Calculated properties

ωB97M-V without VV10//ωB97X-D3(BJ) run on gaseous GaCl3(PMe3), name: trichloro(trimethylphosphine)gallium finished: magnitude of the dipole moment = 8.21 D
LAK on r2SCAN geometries run on InGaZnO4 (R3m) with Ti on 25% of the Ga sites (3.1×10²¹ cm⁻³), crystal with Ga and Zn in separate layers, periodic array of neutral dopants, at the undoped r2SCAN lattice, no spin-orbit coupling (remark: not checked against measurements; dopant states pin the Fermi level, so the carrier count is an estimate) finished: mean energy of the second-lowest minority-spin Ti d level in the conduction band (above the valence band edge) = 4.46 eV, bottom of the second-lowest minority-spin Ti d level in the conduction band (above the valence band edge) = 4.19 eV, top of the second-lowest minority-spin Ti d level in the conduction band (above the valence band edge) = 4.77 eV, filling of the second-lowest minority-spin Ti d level in the conduction band = 0.0 %, share on Ti of the second-lowest minority-spin Ti d level in the conduction band = 77 %